the gas-phase reaction MoOCl4 + Si(OH)(OSiH3)3 → MoO(OH)Cl3 + SiCl(OSiH3)3, second reactant: a molecular model of a lone silanol; surface modeled: silica; ωB97M-V//ωB97X-D3(BJ); Eckart tunneling factor at the highest transition state (100 °C) 1; Eckart tunneling factor at the highest transition state (200 °C) 1; Eckart tunneling factor at the highest transition state (300 °C) 1; Eckart tunneling factor at the highest transition state (400 °C) 1
gas-phase ligand exchange SiHCl3 + Al(N(CH3)2)3 → SiHCl2N(CH3)2 + Al(N(CH3)2)2Cl; ωB97M-V//ωB97X-D3(BJ); Eckart tunneling factor at the highest transition state (100 °C) 1; Eckart tunneling factor at the highest transition state (200 °C) 1; Eckart tunneling factor at the highest transition state (300 °C) 1; Eckart tunneling factor at the highest transition state (400 °C) 1
oxidative addition reaction Pt(CH3)2 + N2H4 → Pt(CH3)2(NH2)2 in the gas phase; ωB97M-V//ωB97X-D3(BJ) (remark: spin-contaminated); Eckart tunneling factor at the highest transition state (100 °C) 1.2; Eckart tunneling factor at the highest transition state (200 °C) 1.1; Eckart tunneling factor at the highest transition state (300 °C) 1.1; Eckart tunneling factor at the highest transition state (400 °C) 1.1
gas-phase silylation MoO2(acac)2 + SiH4 → MoO2(SiH3)(acac) + Hacac, Hacac: acetylacetone (enol), acac: acetylacetonate; ωB97M-V//ωB97X-D3(BJ) (ωB97X-V for some structures); Eckart tunneling factor at the highest transition state (100 °C) 4.3; Eckart tunneling factor at the highest transition state (200 °C) 2.2; Eckart tunneling factor at the highest transition state (300 °C) 1.7; Eckart tunneling factor at the highest transition state (400 °C) 1.5
gas-phase ligand exchange Rh(C2H4)2Cp + AlH3 → RhH(C2H4)2 + AlH2Cp; ωB97M-V//ωB97X-D3(BJ); Eckart tunneling factor at the highest transition state (100 °C) 1; Eckart tunneling factor at the highest transition state (200 °C) 1; Eckart tunneling factor at the highest transition state (300 °C) 1; Eckart tunneling factor at the highest transition state (400 °C) 1
H + TiF4 → HF + TiF3 (abstraction, gas phase); ωB97M-V//ωB97X-D3(BJ); Eckart tunneling factor at the highest transition state (100 °C) 1.8; Eckart tunneling factor at the highest transition state (200 °C) 1.4; Eckart tunneling factor at the highest transition state (300 °C) 1.3; Eckart tunneling factor at the highest transition state (400 °C) 1.2
oxidative addition reaction PtCl2(CO) + N2H4 → Pt(NH2)2Cl2(CO) in the gas phase; ωB97M-V//ωB97X-D3(BJ) (remark: spin-contaminated); Eckart tunneling factor at the highest transition state (100 °C) 1.2; Eckart tunneling factor at the highest transition state (200 °C) 1.1; Eckart tunneling factor at the highest transition state (300 °C) 1.1; Eckart tunneling factor at the highest transition state (400 °C) 1
gas-phase reaction Si(CH3)2(N(CH3)2)2 + SiH3OH → Si(CH3)2(OSiH3)(N(CH3)2) + HN(CH3)2, second reactant: a molecular model of a lone silanol, in its smallest model; surface modeled: silica; ωB97M-V//ωB97X-D3(BJ); Eckart tunneling factor at the highest transition state (100 °C) 1; Eckart tunneling factor at the highest transition state (200 °C) 1; Eckart tunneling factor at the highest transition state (300 °C) 1; Eckart tunneling factor at the highest transition state (400 °C) 1
gas-phase protolysis RhCp(CO)2 + N2H4 → Rh(NH2NH)(CO)2 + CpH; ωB97M-V//ωB97X-D3(BJ); Eckart tunneling factor at the highest transition state (100 °C) 1; Eckart tunneling factor at the highest transition state (200 °C) 1; Eckart tunneling factor at the highest transition state (300 °C) 1; Eckart tunneling factor at the highest transition state (400 °C) 1
gas-phase ligand exchange Rh(C2H4)2Cp + AlCl3 → Rh(C2H4)2Cl + AlCpCl2; ωB97M-V//ωB97X-D3(BJ); Eckart tunneling factor at the highest transition state (100 °C) 1; Eckart tunneling factor at the highest transition state (200 °C) 1; Eckart tunneling factor at the highest transition state (300 °C) 1; Eckart tunneling factor at the highest transition state (400 °C) 1
gas-phase ligand-exchange reaction SnCl2 + Si2H6 → SnHCl + SiH3SiH2Cl; ωB97M-V//ωB97X-D3(BJ); Eckart tunneling factor at the highest transition state (100 °C) 1.1; Eckart tunneling factor at the highest transition state (200 °C) 1; Eckart tunneling factor at the highest transition state (300 °C) 1; Eckart tunneling factor at the highest transition state (400 °C) 1
Rh(PF3)2 + SiH3Cl abstraction channel of the gas-phase RhCl(PF3)2 + SiH3 reaction; ωB97M-V//ωB97X-D3(BJ); Eckart tunneling factor at the highest transition state (100 °C) 1; Eckart tunneling factor at the highest transition state (200 °C) 1; Eckart tunneling factor at the highest transition state (300 °C) 1; Eckart tunneling factor at the highest transition state (400 °C) 1